Simulation summary

compound & symmetry & case & theory & calculated VBM–CBM gap [eV] & expt. \\
\hline
CuAu-ordered GaInP$_{2}$ & - & (001)-plane biaxial strain: +2.4%, cell clamped out of plane & mBJ & 1.75 & unstrained Ga0.5In0.5P (alloy, F-43m): band gap = 1.9 eV (298 K, direct, disordered, lattice-matched to GaAs, spectroscopic ellipsometry) \\
trigonal Mn$_{4}$WNb & P$\bar{3}$m1, trigonal & (0001)-plane biaxial strain: +3%, cell clamped out of plane & DFT (r2SCAN) & 0.00 & - \\
monoclinic RuO$_{4}$ & C2/c, monoclinic & biaxially strained by -1% in the (001) plane & HSE06+D3 & 3.85 & - \\
Mg4SSe2Te & C222 & - & DFT (r2SCAN) & 2.91 & - \\